Simulation summary

We ran a collision-limit estimate on ωB97M-V//PBE0-D3(BJ) on the gas-phase reaction Co(CO)2(NO)(CNMe) → Co(CO)(NO)(CNMe) + CO (CNMe: methyl isocyanide) (remark: not checked against measurements; the functionals disagree widely; spin-contaminated) and found that its log10 of an upper bound on the high-pressure rate constant in s⁻¹ (200 °C) is 6.2, its log10 of an upper bound on the high-pressure rate constant in s⁻¹ (300 °C) is 8.3 and its log10 of an upper bound on the high-pressure rate constant in s⁻¹ (400 °C) is 9.8.
We ran a collision-limit estimate on ωB97M-V//PBE0-D3(BJ) on the gas-phase reaction Y(NEtMe)3 → Y(NEtMe)2 + NEtMe (remark: not checked against measurements) and found that its log10 of an upper bound on the high-pressure rate constant in s⁻¹ (200 °C) is -18.2, its log10 of an upper bound on the high-pressure rate constant in s⁻¹ (300 °C) is -11.4 and its log10 of an upper bound on the high-pressure rate constant in s⁻¹ (400 °C) is -6.6.
When the gas-phase reaction MoF4(OH) → MoF4 + OH is calculated with a collision-limit estimate on ωB97M-V//PBE0-D3(BJ) (remark: not checked against measurements), the log10 of an upper bound on the high-pressure rate constant in s⁻¹ (200 °C) is -17.5, the log10 of an upper bound on the high-pressure rate constant in s⁻¹ (300 °C) is -11.4 and the log10 of an upper bound on the high-pressure rate constant in s⁻¹ (400 °C) is -7.0.
We ran a collision-limit estimate on ωB97M(2)//PBE0-D3(BJ) on the gas-phase reaction Ti(iPr)(NMe2)3 → Ti(NMe2)3 + iPr (remark: not checked against measurements) and found that its log10 of an upper bound on the high-pressure rate constant in s⁻¹ (200 °C) is -7.0, its log10 of an upper bound on the high-pressure rate constant in s⁻¹ (300 °C) is -2.4 and its log10 of an upper bound on the high-pressure rate constant in s⁻¹ (400 °C) is 0.9.
When the gas-phase reaction Ta(SiH3)Cl4 → TaCl4 + SiH3 is calculated with a collision-limit estimate on ωB97M-V//PBE0-D3(BJ) (remark: not checked against measurements), the log10 of an upper bound on the high-pressure rate constant in s⁻¹ (200 °C) is -2.0, the log10 of an upper bound on the high-pressure rate constant in s⁻¹ (300 °C) is 1.4 and the log10 of an upper bound on the high-pressure rate constant in s⁻¹ (400 °C) is 3.8.
We ran a collision-limit estimate on PBE0-D3(BJ) on the gas-phase reaction HfEtCl3 → HfEtCl2 + Cl (remark: not checked against measurements) and found that its log10 of an upper bound on the high-pressure rate constant in s⁻¹ (200 °C) is -40.1, its log10 of an upper bound on the high-pressure rate constant in s⁻¹ (300 °C) is -30.1 and its log10 of an upper bound on the high-pressure rate constant in s⁻¹ (400 °C) is -23.1.
When the gas-phase reaction ZnMe(hmds) → ZnMe + hmds (hmds: bis(trimethylsilyl)amido) is calculated with a collision-limit estimate on ωB97M-V//PBE0-D3(BJ) (remark: not checked against measurements; unsure, as CCSD(T) disagrees), the log10 of an upper bound on the high-pressure rate constant in s⁻¹ (200 °C) is -24.3, the log10 of an upper bound on the high-pressure rate constant in s⁻¹ (300 °C) is -16.7 and the log10 of an upper bound on the high-pressure rate constant in s⁻¹ (400 °C) is -11.3.
We ran a collision-limit estimate on ωB97M(2)//PBE0-D3(BJ) on the gas-phase reaction Co(dmap)2 → Co(dmap) + dmap (dmap: 1-dimethylamino-2-propoxo) (remark: not checked against measurements; far from the other functionals) and found that its log10 of an upper bound on the high-pressure rate constant in s⁻¹ (200 °C) is -34.3, its log10 of an upper bound on the high-pressure rate constant in s⁻¹ (300 °C) is -24.4 and its log10 of an upper bound on the high-pressure rate constant in s⁻¹ (400 °C) is -17.4.
When the gas-phase reaction MoO2(Me-amd)2 → MoO(Me-amd)2 + O (Me-amd: N,N'-dimethylacetamidinato) is calculated with a collision-limit estimate on ωB97M(2)//PBE0-D3(BJ) (remark: not checked against measurements), the log10 of an upper bound on the high-pressure rate constant in s⁻¹ (200 °C) is -39.0, the log10 of an upper bound on the high-pressure rate constant in s⁻¹ (300 °C) is -29.3 and the log10 of an upper bound on the high-pressure rate constant in s⁻¹ (400 °C) is -22.5.
When the gas-phase reaction SbCl3(NH2Me) → SbCl3 + MeNH2 is calculated with a collision-limit estimate on ωB97M(2)//PBE0-D3(BJ) (remark: not checked against measurements), the log10 of an upper bound on the high-pressure rate constant in s⁻¹ (200 °C) is 11.9 and the log10 of an upper bound on the high-pressure rate constant in s⁻¹ (300 °C) is 12.9.
We ran a collision-limit estimate on PBE0-D3(BJ) on the gas-phase reaction MoOF4 → MoF4 + O (remark: not checked against measurements) and found that its log10 of an upper bound on the high-pressure rate constant in s⁻¹ (200 °C) is -42.2, its log10 of an upper bound on the high-pressure rate constant in s⁻¹ (300 °C) is -31.7 and its log10 of an upper bound on the high-pressure rate constant in s⁻¹ (400 °C) is -24.2.
When the gas-phase reaction CoCp(CO)2 → Co(CO)2 + Cp is calculated with a collision-limit estimate on r2SCAN-D4//PBE0-D3(BJ) (remark: not checked against measurements), the log10 of an upper bound on the high-pressure rate constant in s⁻¹ (200 °C) is -20.8, the log10 of an upper bound on the high-pressure rate constant in s⁻¹ (300 °C) is -13.8 and the log10 of an upper bound on the high-pressure rate constant in s⁻¹ (400 °C) is -8.8.
We ran a collision-limit estimate on ωB97M-V//PBE0-D3(BJ) on the gas-phase reaction WCl5(NH2Me) → WCl5 + MeNH2 (remark: not checked against measurements; spin-orbit coupling is treated only roughly) and found that its log10 of an upper bound on the high-pressure rate constant in s⁻¹ (200 °C) is 3.8, its log10 of an upper bound on the high-pressure rate constant in s⁻¹ (300 °C) is 6.3 and its log10 of an upper bound on the high-pressure rate constant in s⁻¹ (400 °C) is 8.0.
When the gas-phase reaction SBr → S + Br is calculated with a collision-limit estimate on r2SCAN-D4//PBE0-D3(BJ) (remark: not checked against measurements), the log10 of an upper bound on the high-pressure rate constant in s⁻¹ (200 °C) is -13.6, the log10 of an upper bound on the high-pressure rate constant in s⁻¹ (300 °C) is -8.6 and the log10 of an upper bound on the high-pressure rate constant in s⁻¹ (400 °C) is -5.1.
When the gas-phase reaction InF(OH)2 → InF(OH) + OH is calculated with a collision-limit estimate on ωB97M(2)//PBE0-D3(BJ) (remark: not checked against measurements), the log10 of an upper bound on the high-pressure rate constant in s⁻¹ (200 °C) is -20.0, the log10 of an upper bound on the high-pressure rate constant in s⁻¹ (300 °C) is -13.4 and the log10 of an upper bound on the high-pressure rate constant in s⁻¹ (400 °C) is -8.7.
When the gas-phase reaction As(NH2)3 → As(NH2)2 + NH2 is calculated with a collision-limit estimate on r2SCAN-D4//PBE0-D3(BJ) (remark: not checked against measurements), the log10 of an upper bound on the high-pressure rate constant in s⁻¹ (200 °C) is -11.8, the log10 of an upper bound on the high-pressure rate constant in s⁻¹ (300 °C) is -6.5 and the log10 of an upper bound on the high-pressure rate constant in s⁻¹ (400 °C) is -2.8.
When the gas-phase reaction HfF3 → HfF2 + F is calculated with a collision-limit estimate on r2SCAN-D4//PBE0-D3(BJ) (remark: not checked against measurements), the log10 of an upper bound on the high-pressure rate constant in s⁻¹ (200 °C) is -57.6, the log10 of an upper bound on the high-pressure rate constant in s⁻¹ (300 °C) is -44.6 and the log10 of an upper bound on the high-pressure rate constant in s⁻¹ (400 °C) is -35.5.
When the gas-phase reaction SeMe(NEtMe) → SeMe + NEtMe is calculated with a collision-limit estimate on CCSD(T)//PBE0-D3(BJ) (remark: not checked against measurements), the log10 of an upper bound on the high-pressure rate constant in s⁻¹ (200 °C) is -3.5, the log10 of an upper bound on the high-pressure rate constant in s⁻¹ (300 °C) is 0.4 and the log10 of an upper bound on the high-pressure rate constant in s⁻¹ (400 °C) is 3.1.
We ran a collision-limit estimate on ωB97M(2)//PBE0-D3(BJ) on the gas-phase reaction GeCl2(OH)2 → GeCl2(OH) + OH (remark: not checked against measurements) and found that its log10 of an upper bound on the high-pressure rate constant in s⁻¹ (200 °C) is -28.3, its log10 of an upper bound on the high-pressure rate constant in s⁻¹ (300 °C) is -20.2 and its log10 of an upper bound on the high-pressure rate constant in s⁻¹ (400 °C) is -14.5.
We ran a collision-limit estimate on ωB97M(2)//PBE0-D3(BJ) on the gas-phase reaction ZrCl(OiPr)3 → ZrCl(OiPr)2 + OiPr (remark: not checked against measurements) and found that its log10 of an upper bound on the high-pressure rate constant in s⁻¹ (200 °C) is -33.8, its log10 of an upper bound on the high-pressure rate constant in s⁻¹ (300 °C) is -24.4 and its log10 of an upper bound on the high-pressure rate constant in s⁻¹ (400 °C) is -17.7.
We ran a collision-limit estimate on r2SCAN-D4//PBE0-D3(BJ) on the gas-phase reaction AlMe2F → AlMeF + Me (remark: not checked against measurements) and found that its log10 of an upper bound on the high-pressure rate constant in s⁻¹ (200 °C) is -17.9, its log10 of an upper bound on the high-pressure rate constant in s⁻¹ (300 °C) is -11.7 and its log10 of an upper bound on the high-pressure rate constant in s⁻¹ (400 °C) is -7.3.
When the gas-phase reaction Zr(NMe2)3(OSiH3) → Zr(NMe2)3 + OSiH3 is calculated with a collision-limit estimate on r2SCAN-D4//PBE0-D3(BJ) (remark: not checked against measurements), the log10 of an upper bound on the high-pressure rate constant in s⁻¹ (200 °C) is -41.3, the log10 of an upper bound on the high-pressure rate constant in s⁻¹ (300 °C) is -30.8 and the log10 of an upper bound on the high-pressure rate constant in s⁻¹ (400 °C) is -23.4.
When the gas-phase reaction AsH2Br → AsH2 + Br is calculated with a collision-limit estimate on r2SCAN-D4//PBE0-D3(BJ) (remark: not checked against measurements), the log10 of an upper bound on the high-pressure rate constant in s⁻¹ (200 °C) is -12.1, the log10 of an upper bound on the high-pressure rate constant in s⁻¹ (300 °C) is -7.2 and the log10 of an upper bound on the high-pressure rate constant in s⁻¹ (400 °C) is -3.8.
We ran a collision-limit estimate on PBE0-D3(BJ) on the gas-phase reaction NbOI3 → NbOI2 + I (remark: not checked against measurements) and found that its log10 of an upper bound on the high-pressure rate constant in s⁻¹ (200 °C) is -14.9, its log10 of an upper bound on the high-pressure rate constant in s⁻¹ (300 °C) is -9.2 and its log10 of an upper bound on the high-pressure rate constant in s⁻¹ (400 °C) is -5.3.